DFT results

YMnOs [Imma] was studied in r2SCAN meta-GGA, where its average volume per atom equals 18.1 Å³ per atom.
LiCa10La [P4/mmm] was studied in r2SCAN meta-GGA, where its average volume per atom equals 41.0 Å³ per atom.
SrCd2In2 [I4/mmm] was studied in r2SCAN meta-GGA, where its average volume per atom equals 27.5 Å³ per atom.
Within r2SCAN meta-GGA, BOF [Amm2] is found to have an average volume per atom of 11.1 Å³ per atom.
LiMgFeF6 [P312] was studied in r²SCAN+U, where its average volume per atom equals 10.4 Å³ per atom.
RbBeF3 [P212121] was studied in r2SCAN meta-GGA, where its average volume per atom equals 16.0 Å³ per atom.
Li3Ti2O5 [C2/m] was studied in r2SCAN meta-GGA, where its average volume per atom equals 8.8 Å³ per atom.
Ag2AuIn5Bi [I-4m2] was studied in r2SCAN meta-GGA, where its average volume per atom equals 24.9 Å³ per atom.